First-principles data

r²SCAN+rVV10 predicts that the reaction Si3H8(g) → Si3H7* + H* (dissociative adsorption) at the two atoms of one dimer (bare Si and bare Si) on bare silicon (001) wafer surface, 2×1 reconstructed (2.36 nm² cell) has a Si-Si internuclear distance across the new bond in the optimized product structure of 2.34 Å and a H-Si bond length of the newly formed bond in the product of 1.49 Å.